Calculated properties

transition-state theory on optB88-vdW//r²SCAN+rVV10 run on pristine (100) surface of TiN, reaction Hf(MeCp)2Me2 → Hf(MeCp)2Me* + Me* (Hf(MeCp)2Me2 = dimethylbis(methylcyclopentadienyl)hafnium), surface cell area 1.78 nm², p = 10 Pa (remark: r2SCAN+rVV10 missed its lab check on sticking probabilities; from a constrained structure, not a true saddle; its electronic state is in doubt; the product can fall back, so it assumes a further step that takes 1 s; with estimated vibrations) finished: log10 of the net rate per site in s⁻¹, ignoring competing reactions (150 °C) = -6.3, log10 of the net rate per site in s⁻¹, ignoring competing reactions (250 °C) = -8.0, log10 of the net rate per site in s⁻¹, ignoring competing reactions (350 °C) = -9.2, log10 of the net rate per site in s⁻¹, ignoring competing reactions (450 °C) = -10.1